We ran DFT (r2SCAN) on the titanium-beryllium pair (Ti$_{\mathrm{Si}}$–Be$_{\mathrm{Si}}$) in 4H-silicon carbide (on the hexagonal site of Si and the quasi-cubic site of Si, net spin 2 μB at charge 0 and 1 μB at charge -1) (remark: the spin is unsure; such values missed their lab check) and found that its effective phonon energy (charge 0, along the 0/-1 configuration coordinate) is 40 meV, its relaxation energy (charge -1, from the geometry of charge 0) is 0.35 eV, its Huang Rhys factor (charge -1, from the geometry of charge 0) is 4.7 and its effective phonon energy (charge -1, along the 0/-1 configuration coordinate) is 65 meV.
When a magnesium-for-scandium substitution (Mg$_{\mathrm{Sc}}$) in C-type scandium oxide (on the Sc site with 6 O neighbours at a mean 2.12 Å, net spin 2 μB at charge +1 and 1 μB at charge 0) is calculated with hybrid DFT (HSE06) (remark: the same atoms are lower as another defect; such values missed their lab check), the effective phonon energy (charge +1, along the +1/0 configuration coordinate) is 40 meV, the relaxation energy (charge 0, from the geometry of charge +1) is 1.36 eV, the Huang Rhys factor (charge 0, from the geometry of charge +1) is 26 and the effective phonon energy (charge 0, along the +1/0 configuration coordinate) is 48 meV.
When a strontium-for-hafnium substitution (Sr$_{\mathrm{Hf}}$) in ferroelectric orthorhombic hafnium oxide (net spin 1 μB at charge -1 and 0 μB at charge -2) is calculated with DD-r²SCAN (remark: one charge is never the lowest (negative U); such values missed their lab check), the effective phonon energy (charge -1, along the -1/-2 configuration coordinate) is 30 meV, the relaxation energy (charge -2, from the geometry of charge -1) is 1.68 eV, the Huang Rhys factor (charge -2, from the geometry of charge -1) is 48, the effective phonon energy (charge -2, along the -1/-2 configuration coordinate) is 31 meV and the emission width at 0 K (electron capture at charge -1) is 0.63 eV.
When Mg on In's site in bixbyite In2O3 in Ia-3 (on the In site with 6 O neighbours at a mean 2.19 Å, net spin 2 μB at charge +1 and 1 μB at charge 0) is calculated with DFT (r2SCAN) (remark: the same atoms are lower as another defect; one charge would lose its carrier to a band; such values missed their lab check), the effective phonon energy (charge +1, along the +1/0 configuration coordinate) is 27 meV, the relaxation energy (charge 0, from the geometry of charge +1) is 0.29 eV, the Huang Rhys factor (charge 0, from the geometry of charge +1) is 5.1, the effective phonon energy (charge 0, along the +1/0 configuration coordinate) is 37 meV and the emission width at 0 K (electron capture at charge +1) is 0.33 eV.
We ran DFT (r2SCAN) on a magnesium-for-zirconium substitution (Mg$_{\mathrm{Zr}}$) in monoclinic zirconia (net spin 0 μB at charge 0 and 1 μB at charge -1) (remark: one charge is never the lowest (negative U); one vibration describes it poorly; such values missed their lab check) and found that its effective phonon energy (charge 0, along the 0/-1 configuration coordinate) is 82 meV and its effective phonon energy (charge -1, along the 0/-1 configuration coordinate) is 34 meV.
We ran DD-r²SCAN on a nitrogen-for-oxygen substitution (N$_{\mathrm{O}}$) in rock-salt magnesium oxide (net spin 1 μB at charge +2 and 2 μB at charge +1) (remark: one charge is never the lowest (negative U); one vibration describes it poorly; such values missed their lab check) and found that its effective phonon energy (charge +2, along the +2/+1 configuration coordinate) is 113 meV, its Huang Rhys factor (charge +1, from the geometry of charge +2) is 130, its effective phonon energy (charge +1, along the +2/+1 configuration coordinate) is 45 meV and its emission width at 0 K (electron capture at charge +2) is 0.79 eV.
We ran DFT (r2SCAN) on B on Ga's site next to Ca on Ga's site in wurtzite GaN in P63mc (net spin 1 μB at charge 0 and 0 μB at charge -1) (remark: such values missed their lab check) and found that its effective phonon energy (charge 0, along the 0/-1 configuration coordinate) is 31 meV, its relaxation energy (charge -1, from the geometry of charge 0) is 0.66 eV, its Huang Rhys factor (charge -1, from the geometry of charge 0) is 18, its effective phonon energy (charge -1, along the 0/-1 configuration coordinate) is 32 meV and its emission width at 0 K (electron capture at charge 0) is 0.41 eV.
When an aluminum antisite on the arsenic site (Al$_{\mathrm{As}}$) in cubic aluminum arsenide (net spin 2 μB at charge +2 and 3 μB at charge +1) is calculated with DFT (r2SCAN) (remark: one charge is never the lowest (negative U); one charge would lose its carrier to a band; such values missed their lab check), the effective phonon energy (charge +2, along the +2/+1 configuration coordinate) is 14 meV, the relaxation energy (charge +1, from the geometry of charge +2) is 0.49 eV, the Huang Rhys factor (charge +1, from the geometry of charge +2) is 16, the effective phonon energy (charge +1, along the +2/+1 configuration coordinate) is 30 meV and the emission width at 0 K (electron capture at charge +2) is 0.30 eV.
When Li on Ga's site in zinc-blende GaP in F-43m (net spin 1 μB at charge -1 and 0 μB at charge -2) is calculated with hybrid DFT (HSE06) (remark: such values missed their lab check), the effective phonon energy (charge -1, along the -1/-2 configuration coordinate) is 16 meV, the relaxation energy (charge -2, from the geometry of charge -1) is 0.22 eV, the Huang Rhys factor (charge -2, from the geometry of charge -1) is 9.3, the effective phonon energy (charge -2, along the -1/-2 configuration coordinate) is 23 meV and the emission width at 0 K (electron capture at charge -1) is 0.19 eV.
We ran DD-r²SCAN on the indium-germanium pair (In$_{\mathrm{Si}}$–Ge$_{\mathrm{Si}}$) in diamond cubic silicon (net spin 1 μB at charge 0 and 0 μB at charge -1) (remark: such values missed their lab check) and found that its effective phonon energy (charge 0, along the 0/-1 configuration coordinate) is 21 meV, its relaxation energy (charge -1, from the geometry of charge 0) is 0.12 eV, its Huang Rhys factor (charge -1, from the geometry of charge 0) is 4.3, its effective phonon energy (charge -1, along the 0/-1 configuration coordinate) is 28 meV and its emission width at 0 K (electron capture at charge 0) is 0.15 eV.
When a palladium-for-titanium substitution (Pd$_{\mathrm{Ti}}$) in rutile (titanium dioxide) (net spin 2 μB at charge +2 and 1 μB at charge +1) is calculated with DD-r²SCAN (remark: the same atoms are lower as another defect; depends on the cell's size; such values missed their lab check), the effective phonon energy (charge +2, along the +2/+1 configuration coordinate) is 25 meV, the relaxation energy (charge +1, from the geometry of charge +2) is 1.01 eV, the Huang Rhys factor (charge +1, from the geometry of charge +2) is 30, the effective phonon energy (charge +1, along the +2/+1 configuration coordinate) is 27 meV and the emission width at 0 K (electron capture at charge +2) is 0.47 eV.
When a carbon-for-oxygen substitution (C$_{\mathrm{O}}$) in hexagonal lanthanum oxide (net spin 1 μB at charge +5 and 0 μB at charge +4, in a metastable form at charge +5) is calculated with hybrid DFT (HSE06) (remark: it has rearranged away from the named sites; one charge is never the lowest (negative U); an unsure charge correction; such values missed their lab check), the effective phonon energy (charge +5, along the +5/+4 configuration coordinate) is 25 meV, the relaxation energy (charge +4, from the geometry of charge +5) is 1.63 eV, the Huang Rhys factor (charge +4, from the geometry of charge +5) is 46, the effective phonon energy (charge +4, along the +5/+4 configuration coordinate) is 32 meV and the emission width at 0 K (electron capture at charge +5) is 0.56 eV.
We ran DFT (r2SCAN) on a nitrogen-for-oxygen substitution (N$_{\mathrm{O}}$) in corundum (alumina) (net spin 1 μB at charge +4 and 0 μB at charge +3) (remark: it has rearranged away from the named sites; the same atoms are lower as another defect; an unsure charge correction; one charge would lose its carrier to a band; such values missed their lab check) and found that its effective phonon energy (charge +4, along the +4/+3 configuration coordinate) is 55 meV, its relaxation energy (charge +3, from the geometry of charge +4) is 1.71 eV, its Huang Rhys factor (charge +3, from the geometry of charge +4) is 26, its effective phonon energy (charge +3, along the +4/+3 configuration coordinate) is 59 meV and its emission width at 0 K (electron capture at charge +4) is 0.84 eV.
We ran DFT (r2SCAN) on a platinum-for-zinc substitution (Pt$_{\mathrm{Zn}}$) in wurtzite zinc oxide (net spin 2 μB at charge +2 and 1 μB at charge +1) (remark: the spin is unsure; such values missed their lab check) and found that its effective phonon energy (charge +2, along the +2/+1 configuration coordinate) is 10 meV, its relaxation energy (charge +1, from the geometry of charge +2) is 0.78 eV, its Huang Rhys factor (charge +1, from the geometry of charge +2) is 39 and its effective phonon energy (charge +1, along the +2/+1 configuration coordinate) is 16 meV.
When a nitrogen-for-oxygen substitution (N$_{\mathrm{O}}$) in C-type yttrium oxide (net spin 0 μB at charge +1 and 1 μB at charge 0) is calculated with DFT (r2SCAN) (remark: one charge is never the lowest (negative U); the spin is unsure; one vibration describes it poorly; such values missed their lab check), the effective phonon energy (charge +1, along the +1/0 configuration coordinate) is 65 meV, the Huang Rhys factor (charge 0, from the geometry of charge +1) is 100 and the effective phonon energy (charge 0, along the +1/0 configuration coordinate) is 38 meV.
We ran hybrid DFT (HSE06) on the indium-gallium pair (In$_{\mathrm{Ge}}$–Ga$_{\mathrm{Ge}}$) in diamond-cubic germanium in Fd$\bar{3}$m, no. 227 (net spin 1 μB at charge -1 and 0 μB at charge -2) (remark: the pair isn't bound at some charges; such values missed their lab check) and found that its effective phonon energy (charge -1, along the -1/-2 configuration coordinate) is 15 meV, its relaxation energy (charge -2, from the geometry of charge -1) is 0.16 eV, its Huang Rhys factor (charge -2, from the geometry of charge -1) is 9.2, its effective phonon energy (charge -2, along the -1/-2 configuration coordinate) is 18 meV and its emission width at 0 K (electron capture at charge -1) is 0.13 eV.